Calculated properties

According to DFT (r2SCAN), BaGa(BO3)F2 in P63/m, no. 176 (at a temperature of 600 K) has a force from third-order IFCs as % of that from second-order IFCs at classical thermal displacements of 22, a 4ph percentage of the scattering rate of heat-carrying modes of 18 and a tunnelling contribution as a percentage of thermal conductivity of 28.
According to r²SCAN+U, farringtonite-type cobalt(II) phosphate (at a temperature of 300 K) has a force from third-order IFCs as % of that from second-order IFCs at classical thermal displacements of 14, a 4ph percentage of the scattering rate of heat-carrying modes of 10 and a tunnelling contribution as a percentage of thermal conductivity of 9.
According to DFT (r2SCAN), cotunnite hafnia (at a temperature of 300 K) has a force from third-order IFCs as % of that from second-order IFCs at classical thermal displacements of 10, a 4ph percentage of the scattering rate of heat-carrying modes of 10 and a tunnelling contribution as a percentage of thermal conductivity of 6.
At the DFT (r2SCAN) level, Sr2AlRuO6 in Fm-3m (at 600 K) shows a force from third-order IFCs as % of that from second-order IFCs at classical thermal displacements of 22, a 4ph percentage of the scattering rate of heat-carrying modes of 26 and a tunnelling contribution as a percentage of thermal conductivity of 21.
At the r²SCAN+U level, La5V2O12 in C2, no. 5 (at a temperature of 300 K) shows a force from third-order IFCs as % of that from second-order IFCs at classical thermal displacements of 15, a 4ph percentage of the scattering rate of heat-carrying modes of 18 and a tunnelling contribution as a percentage of thermal conductivity of 22.
At the DFT (r2SCAN) level, aluminium sulfide in Cc, no. 9 (at a temperature of 300 K) shows a force from third-order IFCs as % of that from second-order IFCs at classical thermal displacements of 17, a 4ph percentage of the scattering rate of heat-carrying modes of 12 and a tunnelling contribution as a percentage of thermal conductivity of 1.
At the DFT (r2SCAN) level, delta′-dititanium nitride (at a temperature of 300 K) shows a force from third-order IFCs as % of that from second-order IFCs at classical thermal displacements of 12, a 4ph percentage of the scattering rate of heat-carrying modes of 2 and a tunnelling contribution as a percentage of thermal conductivity of 1.
At the DFT (r2SCAN) level, V2Fe3Ge2 in R3m, no. 160 (at a temperature of 300 K) shows a force from third-order IFCs as % of that from second-order IFCs at classical thermal displacements of 12, a 4ph percentage of the scattering rate of heat-carrying modes of 3 and a tunnelling contribution as a percentage of thermal conductivity of 1.
At the DFT (r2SCAN) level, HfZrTiPd4As4 in Pm, no. 6 (at a temperature of 300 K) shows a force from third-order IFCs as % of that from second-order IFCs at classical thermal displacements of 19, a 4ph percentage of the scattering rate of heat-carrying modes of 5 and a tunnelling contribution as a percentage of thermal conductivity of 4.
According to r²SCAN+rVV10, La3AlVSe7 in P63, no. 173 (at a temperature of 600 K) has a force from third-order IFCs as % of that from second-order IFCs at classical thermal displacements of 25, a 4ph percentage of the scattering rate of heat-carrying modes of 8 and a tunnelling contribution as a percentage of thermal conductivity of 27.
According to DFT (r2SCAN), YAlTiO5 in Pbam, no. 55 (at a temperature of 300 K) has a force from third-order IFCs as % of that from second-order IFCs at classical thermal displacements of 13, a 4ph percentage of the scattering rate of heat-carrying modes of 4 and a tunnelling contribution as a percentage of thermal conductivity of 10.
According to r²SCAN+U, NiVO3 in P-1 (at 600 K) has a force from third-order IFCs as % of that from second-order IFCs at classical thermal displacements of 21, a 4ph percentage of the scattering rate of heat-carrying modes of 9 and a tunnelling contribution as a percentage of thermal conductivity of 11.
According to DFT (r2SCAN), FeGa2Se4 in P-42m, no. 111 (at a temperature of 300 K) has a force from third-order IFCs as % of that from second-order IFCs at classical thermal displacements of 19, a 4ph percentage of the scattering rate of heat-carrying modes of 9 and a tunnelling contribution as a percentage of thermal conductivity of 1.
At the DFT (r2SCAN) level, ordered Mg0.5Cd0.5S in P-4m2, no. 115 (at a temperature of 300 K) shows a force from third-order IFCs as % of that from second-order IFCs at classical thermal displacements of 22, a 4ph percentage of the scattering rate of heat-carrying modes of 15 and a tunnelling contribution as a percentage of thermal conductivity of 1.
According to r²SCAN+U, iron cobaltite in Imma, no. 74 (at a temperature of 300 K) has a force from third-order IFCs as % of that from second-order IFCs at classical thermal displacements of 16, a 4ph percentage of the scattering rate of heat-carrying modes of 4 and a tunnelling contribution as a percentage of thermal conductivity of 1.
At the r²SCAN+rVV10 level, Ba2PtSe in R-3m (at 300 K) shows a force from third-order IFCs as % of that from second-order IFCs at classical thermal displacements of 21, a 4ph percentage of the scattering rate of heat-carrying modes of 10 and a tunnelling contribution as a percentage of thermal conductivity of 2.
According to DFT (r2SCAN), LiLuW2O8 in P2/c, no. 13 (at a temperature of 300 K) has a force from third-order IFCs as % of that from second-order IFCs at classical thermal displacements of 15, a 4ph percentage of the scattering rate of heat-carrying modes of 6 and a tunnelling contribution as a percentage of thermal conductivity of 16.
According to r²SCAN+U, Ba3Fe2TeO9 in P63mc, no. 186 (at a temperature of 600 K) has a force from third-order IFCs as % of that from second-order IFCs at classical thermal displacements of 22, a 4ph percentage of the scattering rate of heat-carrying modes of 17 and a tunnelling contribution as a percentage of thermal conductivity of 36.
At the DFT (r2SCAN) level, TiRuIrGa in F-43m, no. 216 (at a temperature of 600 K) shows a force from third-order IFCs as % of that from second-order IFCs at classical thermal displacements of 15, a 4ph percentage of the scattering rate of heat-carrying modes of 9 and a tunnelling contribution as a percentage of thermal conductivity of 1.
At the r²SCAN+U level, CuCo2(PO4)2 in P-1, no. 2 (at a temperature of 600 K) shows a force from third-order IFCs as % of that from second-order IFCs at classical thermal displacements of 20, a 4ph percentage of the scattering rate of heat-carrying modes of 13 and a tunnelling contribution as a percentage of thermal conductivity of 10.
According to r²SCAN+rVV10, ordered Cd0.5Zn0.5Se in I-42d, no. 122 (at a temperature of 300 K) has a force from third-order IFCs as % of that from second-order IFCs at classical thermal displacements of 22, a 4ph percentage of the scattering rate of heat-carrying modes of 18 and a tunnelling contribution as a percentage of thermal conductivity of 2.
At the DFT (r2SCAN) level, Fe2GeS4 in Pnma (at 600 K) shows a force from third-order IFCs as % of that from second-order IFCs at classical thermal displacements of 27, a 4ph percentage of the scattering rate of heat-carrying modes of 14 and a tunnelling contribution as a percentage of thermal conductivity of 27.
According to DFT (r2SCAN), Ca3Sn2O7 in Cmc21, no. 36 (at a temperature of 600 K) has a force from third-order IFCs as % of that from second-order IFCs at classical thermal displacements of 22, a 4ph percentage of the scattering rate of heat-carrying modes of 15 and a tunnelling contribution as a percentage of thermal conductivity of 32.
According to r²SCAN+rVV10, Ba2GdInSe5 in Cmc21, no. 36 (at a temperature of 600 K) has a force from third-order IFCs as % of that from second-order IFCs at classical thermal displacements of 28, a 4ph percentage of the scattering rate of heat-carrying modes of 12 and a tunnelling contribution as a percentage of thermal conductivity of 17.
According to DFT (r2SCAN), cubic perovskite strontium metasilicate (at a temperature of 600 K) has a force from third-order IFCs as % of that from second-order IFCs at classical thermal displacements of 15, a 4ph percentage of the scattering rate of heat-carrying modes of 10 and a tunnelling contribution as a percentage of thermal conductivity of 10.
According to r²SCAN+rVV10, digallium tritelluride in Imm2, no. 44 (at a temperature of 600 K) has a force from third-order IFCs as % of that from second-order IFCs at classical thermal displacements of 27, a 4ph percentage of the scattering rate of heat-carrying modes of 22 and a tunnelling contribution as a percentage of thermal conductivity of 4.
At the r²SCAN+rVV10 level, BaGa2GeSe6 in P1 (at 300 K) shows a force from third-order IFCs as % of that from second-order IFCs at classical thermal displacements of 18, a 4ph percentage of the scattering rate of heat-carrying modes of 13 and a tunnelling contribution as a percentage of thermal conductivity of 15.
At the r²SCAN+rVV10 level, MgSe in P63/m (at 300 K) shows a force from third-order IFCs as % of that from second-order IFCs at classical thermal displacements of 22, a 4ph percentage of the scattering rate of heat-carrying modes of 15 and a tunnelling contribution as a percentage of thermal conductivity of 2.
According to DFT (r2SCAN), wurtzite aluminium phosphide in P63mc, no. 186 (at a temperature of 600 K) has a force from third-order IFCs as % of that from second-order IFCs at classical thermal displacements of 22, a 4ph percentage of the scattering rate of heat-carrying modes of 17 and a tunnelling contribution as a percentage of thermal conductivity of 0.00.
According to DFT (r2SCAN), L10 MnPd in P4/mmm, no. 123 (at a temperature of 300 K) has a force from third-order IFCs as % of that from second-order IFCs at classical thermal displacements of 16, a 4ph percentage of the scattering rate of heat-carrying modes of 12 and a tunnelling contribution as a percentage of thermal conductivity of 0.00.
At the r²SCAN+U level, Ca6MnO8 in Fm-3m (at 600 K) shows a force from third-order IFCs as % of that from second-order IFCs at classical thermal displacements of 21, a 4ph percentage of the scattering rate of heat-carrying modes of 7 and a tunnelling contribution as a percentage of thermal conductivity of 13.
According to DFT (r2SCAN), perovskite HoGaO3 (at a temperature of 600 K) has a force from third-order IFCs as % of that from second-order IFCs at classical thermal displacements of 20, a 4ph percentage of the scattering rate of heat-carrying modes of 14 and a tunnelling contribution as a percentage of thermal conductivity of 21.